HSE06 gives germanium-site mercury (HgGe) in rutile germanium dioxide [#136] (net spin moment: 1 μB for charge +1, 2 μB for charge 0) (remark: such barriers missed their lab check, and real ones can be far lower) a classical electron capture barrier at charge +1 from the configuration coordinate diagram of 1.07 eV, an electron capture barrier from Marcus theory (initial charge state +1) of 1.53 eV, a hole capture barrier Eb (classical, CCD, initial charge state q = 0) of 0.03 eV and an activation barrier for capture of a hole at charge 0, Marcus model of 0.04 eV.
r2SCAN gives nitrogen at an interstitial site (Nᵢ) in rutile (titanium dioxide) a Bader charge of the N atom in charge state +5 of 0.84 e.
RPBE//rev-vdW-DF2 gives the reaction NO* → N* + O* on Si-terminated HfSi(210) (axes b < c < a) (remark: not checked against measurements) an energy change of the surface reaction, each species adsorbed on its own of -2.92 eV.
LAK on r2SCAN geometries predicts that a Ga atom (bonded to 5 O; 2.90 Å from the defect) at an O vacancy holding two H (charge +2; as one H on metal and a hydroxyl; the missing O was bonded to 3 Ga; nearest metals Ga at 1.8 Å, Ga at 2.0 Å, Ga at 2.2 Å, Ga at 3.1 Å and Zn at 3.6 Å) in amorphous Ga-Zn oxide (Ga:Zn = 5:1) (remark: such values missed their lab check; a learned potential made the glass) has a nuclear quadrupole coupling constant C_Q of ⁷¹Ga of 20.8 MHz.
r2SCAN+rVV10 predicts that a free-standing (101) film of 6 cation layers cut from tetragonal (P42/nmc) Hf0.5Zr0.5O2 (indexed on a 3.6 × 3.6 × 5.2 Å cell, Hf and Zr in alternate planes, with 2 H2O taken up on each face, doped with 2 Y for Hf and 1 O vacancy per 45 Å² cell, dopants in the second cation layer at the face with the higher vacuum level before doping) (remark: not checked against measurements) has a dopant formation energy with bixbyite Y₂O₃ as source and monoclinic HfO₂ as sink of -0.354 eV per Y.
binary-encounter-Bethe (BEB) theory on Hartree-Fock orbitals with an ωB97M-V threshold gives gaseous CrO2(OH)(OiPr) (name: hydroxo(isopropoxo)dioxochromium) (remark: not checked against measurements; its ionization threshold is unsure) a peak total electron-impact ionisation cross-section of 15.4 Å² and a position of the maximum in the electron ionisation cross-section of 94 eV.
PBEsol predicts that Ta randomly substituted for W in tungsten [#229] (concentration of 6.0 per 100 host sites) has a g(EF), electronic density of states per atom at the Fermi level of 0.42 states/(eV atom).
ωB97X-D3(BJ) predicts that the gas-phase ligand exchange MoI4 + SiH2Cl2 → MoHI3 + SiHCl2I has a r_Mo–H (new bond in product 1) of 1.65 Å, a Mayer bond order of the new Mo-H bond in the first product of 0.97, a net atomic charge of Mo in the first product by Hirshfeld partitioning of 0.36 e, a length of the newly formed Si–I bond in the second product of 2.40 Å, a MBO(Si–I) for the new bond in the second product of 1.21 and a net charge on Si in the second product from Hirshfeld population analysis of 0.30 e.